Simulation summary

Formula  Case  Functional  Remark  ¹¹⁵In C_Q [MHz]
amorphous InGaZnO4 of low density (4.75 g/cm³)  In atom (bonded to 5 O and 1 H; to 5 O without the defect; 2.25 Å from the defect) at an O vacancy holding one H (charge +1; as H on metal; the missing O was bonded to 2 Ga and 1 Zn; nearest metals Zn at 2.0 Å, Ga at 2.5 Å, Ga at 3.3 Å, In at 3.6 Å and In at 3.7 Å)  HSE06 on r2SCAN geometries  such values missed their lab check, which had only other elements; a learned potential made the glass; includes a lasting rearrangement of the glass  154